[DFT-r2SCAN] tetragonal RbMg₄Bi₃ (P4/mmm) (remark: doubtful: two programs disagree under PBEsol): c = 11.43 Å
[PET-OMAD-S+D3(BJ) (machine-learned potential)] tetragonal Na₂HgO₂ (I4/mmm), -0.5% uniaxial strain along [100]: κl,avg (300 K) = 7.176 W m-1 K-1, phonon thermal conductivity perpendicular to the c-axis at 300 K = 6.628 W m-1 K-1, κL along the c axis at 300 K = 8.271 W m-1 K-1, orientation-averaged phonon thermal conductivity at 300 K for isotopically pure material = 7.224 W m-1 K-1
[DFT-HSE06] rhombohedral PdAu₂Sn₄ (R3̄m): lowest ω_opt(Γ) (< 0 if imaginary) = 16.89 1/cm
[DFT-r2SCAN] trigonal SnGeSi₄ (P3m1): atomic volume = 22.8 Å^3/atom
[DFT-PBEsol] SrCa5O6 (C2/m): bulk elastic modulus = 111 GPa
[r2SCAN+D3(BJ)] monoclinic HfSnPt₂Se₈ (P2/m), +1.2% uniaxial strain along [100]: strain-induced change in total energy = 1.039 meV/atom, uniaxial stress σ (positive in tension) = 1.180 GPa
[DFT-r2SCAN] rhombohedral ordered Cd₀.₇₅Hg₀.₂₅S₀.₅Se₀.₅ (R3m): length of lattice vector a = 4.256 Å, c = 41.68 Å, ρ_calc = 5.790 g cm⁻³, ⟨dNN⟩ = 2.588 Å, minimum first-shell distance around Cd = 2.543 Å, largest Cd–ligand distance in the first coordination shell = 2.660 Å
[MS-PBEl] trigonal In₇Sb₂ (P3̄1m): E_form = 0.04 eV per atom
[DFT-PBEsol] BeZn5Se6 (P3m1): elastic constant C13 = 38.23 GPa, elastic constant C33 = 135.0 GPa, elastic constant C44 = 25.35 GPa, VRH Poisson's ratio = 0.303, isotropic aggregate VP = 4.521 km/s, aggregate shear-wave velocity VS = 2.401 km/s
[DFT-r2SCAN] Si4Ge3Sn (Cm), -3% biaxial strain in the (001) plane: atomic volume = 22.5 Å^3/atom
[DFT-r2SCAN] rhombohedral KCaI₃ (R3̄): highest Γ-point phonon frequency of the simulation cell = 190.2 1/cm
[DFT-HSE06] tetragonal Ca₂NiAuN (P4/mmm) (remark: without LO-TO splitting): ω_max(Γ) = 655 1/cm